Calculated properties

Task: estimate the rev-vdW-DF2 result for Sc(CH3)Br2 adsorbed on Al/Sc-terminated Al3Sc(111).
Answer: shortest interfacial Sc–Al bond, adsorbate Sc to surface Al 2.82 Å, shortest adsorbate-surface Sc-Sc bond length 3.51 Å, shortest interfacial Br–Sc bond, adsorbate Br to surface Sc 2.77 Å, shortest interfacial C–Sc bond, adsorbate C to surface Sc 2.52 Å, adsorbate Sc–Br bond length 2.66 Å and adsorbate Sc–C bond length 2.27 Å